amorphous InGaO_x (In/Ga = 3/1), O atom (neighbours In at 2.12 Å (which has 5 O), In at 2.13 Å (5 O), In at 2.21 Å (5 O), In at 2.44 Å (6 O); 1.59 Å from the defect) at an O vacancy (charge +2; the missing O was bonded to 3 In; nearest metals In at 2.3 Å, In at 2.4 Å, In at 2.5 Å, In at 2.8 Å and Ga at 3.7 Å), convolved with a 1 eV broadening function, energies calibrated on the observed peak of ZnO
functional: r²SCAN with half a core hole
remark: such values missed their lab check; a learned potential made the glass
X-ray absorption onset E_onset at the O K edge (0.25 Mb criterion): 531.44 eV
normalized first moment of the O K-edge XAS spectrum over 528–548 eV: 538.40 eV
O K-edge XAS peak position (1st of 4 peaks): 533.8 eV
O K-edge XAS peak position (peak 2 of 4): 539.4 eV
hν at O K-edge XAS peak 3 of 4: 542.0 eV
photon energy of the 4th of 4 absorption maxima at the oxygen K edge: 546.6 eV

InGaZnO4 in the amorphous phase, H atom (neighbours Zn at 1.66 Å (which has 3 O), Zn at 1.72 Å (3 O); nearest O at 2.91 and 2.95 Å) at an O vacancy holding two H (charge +2; as one H on metal and a hydroxyl; the missing O was bonded to 1 Ga and 3 Zn; nearest metals Zn at 1.8 Å, Zn at 1.9 Å, Zn at 2.7 Å, Ga at 3.1 Å and In at 3.4 Å)
functional: HSE06 on r²SCAN geometries
remark: such values missed their lab check, which had only other elements; a learned potential made the glass; the sign means little, as η is near 1
²H C_Q: -0.043 MHz
EFG asymmetry parameter η: 0.95

single interstitial Cs atom in a-SiO2, charge q = +1, average of all cells
functional: HSE06 on r²SCAN geometries
remark: the same calculation in r2SCAN missed its lab check; a learned potential made the glass
migration barrier over 10 Å from the lowest-energy site: 1.90 eV

the gas-phase ligand exchange InCl3 + SiH3N(CH3)2 → In(N(CH3)2)Cl2 + SiH3Cl
functional: CCSD(T)//ωB97X-D3(BJ)
remark: not checked against measurements
ΔH_rxn at 298 K: 38.8 kJ/mol

half-Heusler MgAuSn (F-43m)
functional: r²SCAN + SOC + Boltzmann transport
remark: the same calculation in r2SCAN missed its lab check
electron mean free path λ at 295 K, from the ρλ product and the phonon-limited resistivity: 14.9 nm
current-weighted electron MFP at 295 K: 15.6 nm

B1 MgO, migration of the B interstitial, path: the lowest for long-range travel, charge -1
functional: r2SCAN meta-GGA
remark: the supercell may bias an open shell's anisotropy; not checked against measurements
lowest slope of migration energy vs. tensile biaxial strain in the (001) plane among hop orientations: -207 meV/%
highest slope of migration energy vs. tensile biaxial strain in the (001) plane among hop orientations: 52 meV/%
smallest signed change in migration barrier per unit tensile strain over all orientations, uniaxial stress along [110]: -171 meV/%
maximum strain derivative of the migration barrier over orientations, uniaxial stress along [110] (tensile strain positive): 32 meV/%

a shorted capacitor of wurtzite Al0.86Sc0.14N (0001) between Pt(111) electrodes, 8 cation planes thick, ordered alloy with zigzag chains of the rarer cation, fcc Pt strained to fit the film, abrupt single-domain model
functional: TASK on r²SCAN+rVV10 geometries
remark: the same calculation in r2SCAN+rVV10 missed its lab check; includes any change in the interface's bonding
electron barrier with polarization pointing away from the electrode minus that with it pointing toward the electrode: -0.25 eV

bare Ru(0001), reaction [CH3O3S]* + HfCl4 → Cl* + [CH3O3S]HfCl3* at a full inhibitor layer of methanesulfonic acid (bound by MeSO3H → CH3SO3* + ½ H2; 5.7 per nm²), 1.57 nm² cell
functional: optB88-vdW//r²SCAN+rVV10
remark: not checked against measurements; the top may be a constrained point on the way into the layer
transition-state energy referenced to the reactants at infinite separation: -0.20 eV